First-principles data

compound; space group; system; functional; remark; result
gaseous IrOBr⁺; -; cation of: bromooxoiridium; ωB97M-V//ωB97X-D3(BJ); -; multiplicity of the most stable spin state 2
bare anatase TiO2(101) surface; -; "etch step *OH + *OH → *O + H2O(g) (H2O forming from OH and a neighbouring OH; once the site has reacted with 2 HF), 1.16 nm² cell"; HSE06-D3(BJ)//r2SCAN+rVV10; "not checked against measurements; the initial surface may have a lower form"; "E_rxn to the isolated products 1.14 eV; reaction energy excluding product desorption 0.34 eV"
CH3CH2I adsorbed on Ru(0001) precovered with 1.9 (EtCp) per nm²; -; 1.59 nm² cell; r2SCAN+rVV10//rev-vdW-DF2; the same calculation in rev-vdW-DF2 missed its lab check on clean surfaces; energy of adsorption (negative = exothermic) -1.38 eV
La2Ni2In; Pbam; r2SCAN structure, axes c < a < b; HSE06 + Boltzmann transport with a constant relaxation time; "the same calculation in r2SCAN missed its lab check on Hall coefficients for a constant mean free path; so anisotropic that a polycrystal's value can lie far from the mean"; "low-field ordinary Hall constant at 295 K for a field applied along the a direction (positive if hole-like) 0.853 ×10⁻¹⁰ m³/C; ordinary low-field Hall coefficient RH for B ∥ b at 295 K (negative for electrons) -1.89 ×10⁻¹⁰ m³/C; low-field ordinary Hall coeff. (295 K, B ∥ c, n-type negative) -7.29 ×10⁻¹⁰ m³/C; ordinary ⟨RH⟩ (295 K, B → 0, orientation average) -2.78 ×10⁻¹⁰ m³/C"
single Cu adatom at an A step (with a square microfacet) of Pt(111); -; -; transition-state theory on PBEsol; the same calculation in r2SCAN+rVV10 missed its lab check on barriers; "interlayer mass-transport rate per path, hopping mechanism, downward, at 25 °C 1.4e+07 s⁻¹; interlayer mass-transport rate per path, hopping mechanism, downward, at 100 °C 1.6e+08 s⁻¹; interlayer mass-transport rate per path, hopping mechanism, downward, at 250 °C 2.6e+09 s⁻¹; interlayer mass-transport rate per path, hopping mechanism, downward, at 400 °C 1.2e+10 s⁻¹"
AlCl3 adsorbed on amorphous SiO2 (OSiMe3: 2.1 nm⁻², OH: 2.1 nm⁻²); -; coverage 0.69 per nm², intact; RPBE-D3//r2SCAN+rVV10; "not checked against measurements; distant slab atoms move, so it may depend on the cell's size; one small patch, and a learned potential made the glass; counts from the monomer, though the vapour can be largely dimers; the surface is metastable, as it has a lower form"; adsorption energy, defined as E(adsorbate/surface) − E(surface) − E(free adsorbate) -1.29 eV
am-InGaZnO4; -; "H on metal at an O vacancy holding one H (charge -1; with two electrons trapped on metals)"; LAK on r2SCAN geometries; "such values missed their lab check, which had only other elements; a learned potential made the glass; some sites may ionize in a larger cell; some sites aren't minima in HSE06; some sites include a lasting rearrangement of the glass; most sites are probably less stable than at charge +1"; "unsigned quadrupolar coupling C_Q of the ²H nucleus, average of 47 sites 0.068 MHz; smallest absolute ²H quadrupole coupling constant C_Q among 47 sites 0.030 MHz; maximum magnitude of the ²H quadrupolar coupling constant C_Q over 47 sites 0.105 MHz; ²H NQCC (C_Q) magnitude scatter (1σ, N = 47 sites) 0.015 MHz; size of the quadrupole coupling C_Q of ²H (mean over the 5 sites where it's bonded to 1 Ga) 0.079 MHz; size of the quadrupole coupling C_Q of ²H (mean over the 10 sites where it's bonded to 1 Ga and 1 Zn) 0.074 MHz"
isolated neutral C–Mg diatomic system; -; lowest electronic state found, relative to the separate atoms; scalar-relativistic ωB97M-V; not checked against measurements; "interatomic potential at 0.07 Å 9410.0 eV; interatomic potential at 0.1 Å 5603.6 eV; interatomic potential at 0.125 Å 3934.1 eV; interatomic potential at 0.15 Å 2897.3 eV; interatomic potential at 0.2 Å 1751.3 eV; interatomic potential at 0.25 Å 1165.8 eV"
reaction Mo(N(CH3)2)4* → Mo(CH3NCH2)(N(CH3)2)3* + H* on Mo(110) precovered with 3.4 C2H5 per nm²; -; 1.75 nm² cell; RPBE//rev-vdW-DF2; -; "energy of the activated complex relative to the reactant in the gas phase 2.06 eV; difference in gas-referenced transition-state energy between the covered and clean surfaces (covered − clean) 2.32 eV"
amorphous In-Ga-Zn oxide (In:Ga:Zn = 1:4:1); -; "O atom (bonded to 2 In and 2 Ga; 3.11 Å from the defect) at an O vacancy (charge +2; the missing O was bonded to 2 In and 1 Ga; nearest metals Ga at 2.2 Å, In at 2.5 Å, In at 2.6 Å, Ga at 3.1 Å and In at 3.4 Å)"; LAK on r2SCAN geometries; "such values missed their lab check; a learned potential made the glass"; ¹⁷O quadrupole coupling constant (C_Q) -2.49 MHz
amorphous Al2O3 with 7.2×10¹⁴ OH/cm²; -; "reaction [C4H9O3P]H* + MoO2Cl2 → [C4H9O3P]MoOCl2(OH)* at a full inhibitor layer of butylphosphonic acid (bound by BuPO3H2 + OH* → PC4H10O3* + H2O; 5.4 per nm²), 1.11 nm² cell, gas at 10 Pa"; transition-state theory on optB88-vdW//r2SCAN+rVV10; "not checked against measurements; an unconfirmed saddle; one patch of a glass that a learned potential made; the reference layer relaxed to a lower form; the slab has a lower form; with estimated vibrations"; "Arrhenius activation energy for reaction from the adsorbed state (400 °C) 1.28 eV; log k (base 10, k in s⁻¹) for the surface reaction from the adsorbed state at 400 °C 2.8; log10 of the backward rate constant (s⁻¹) at 400 °C 6.8; base-10 logarithm of the per-site forward rate in s⁻¹ at 400 °C, assuming no reverse reaction -6.4"
zinc blende boron phosphide; -; Al interstitial (Al_i), charge +3, no free-carrier scattering; HSE06 (partly with r2SCAN force constants) + T-matrix and Boltzmann transport; "the same calculation in r2SCAN missed its lab check on dopants that give free carriers; from a small supercell, whose images affect the defect strongly"; "lattice thermal conductivity at 300 K for a defect concentration of 1 × 10¹⁷ cm⁻³ 535 W/mK; κ_lat(300 K) at a defect concentration of 1×10¹⁸ cm⁻³ 525 W/mK; phononic thermal conductivity at 300 K with 1 × 10¹⁹ defects per cubic centimetre 455 W/mK; lattice thermal conductivity κL (300 K, 1e20 defects/cm³) 260 W/mK; lattice thermal conductivity κL (300 K, 1e21 defects/cm³) 105 W/mK"